Simulation summary

Tl3CdBr6 (P21/c) by r2SCAN+rVV10 -> ρ × λ (worst axis) 137 ×10⁻¹⁶ Ω m²
KEuMo2O8 (P-1) by r²SCAN -> linear pressure coefficient of E_g 44.3 meV/GPa, calculated derivative of the band gap with respect to ln V -2.26 eV, calculated dE_g^dir/d ln V -2.16 eV, slope of ln(magnetic moment) vs. ln(volume) 0.07, B 51.1 GPa
Mg4Pd5Al (P4/mmm) by r²SCAN -> Pd 4d PDOS per atom integrated over occupied states 9.6, occupied Pd 4d band centre relative to E_F -3.46 eV, Al 3p PDOS per atom integrated over occupied states 2.3, occupied Al 3p band centre relative to E_F -3.97 eV
Y5Ni2In4 (Pbam) by r²SCAN -> free-carrier plasma frequency 2.89 eV, square root of the mean-square Fermi velocity 3.43 ×10⁵ m/s, bulk resistivity × electron mean free path 22.6 ×10⁻¹⁶ Ω m², plasma frequency along the direction where it is lowest 1.64 eV, ω_p,max 4.06 eV, ρ_0λ along the best axis 13.1 ×10⁻¹⁶ Ω m²
MnCo5Zn2 (I4/mmm) by r²SCAN (remark: metallic, and in good metals electrons carry most of the heat) -> K/μ 1.80, longitudinal acoustic velocity 5.82 km/s, transverse acoustic velocity 3.29 km/s, average sound speed v_avg 3.66 km/s, Debye temperature θ_D 480 K, theoretical minimum κ_L 1.3 W/m-K
GeAs2 (Pbam) by r2SCAN+rVV10 -> m_e* 0.20 mₑ
C6H9ClN2O6S (P2_1) by r2SCAN+rVV10 -> K/μ 2.07, longitudinal acoustic velocity 4.38 km/s, transverse acoustic velocity 2.38 km/s, average sound speed v_avg 2.65 km/s, Debye temperature θ_D 371 K, theoretical minimum κ_L 1.1 W/m-K
NiTi4S8 (R-3m) by HSE06 -> calculated VBM–CBM gap 0.00 eV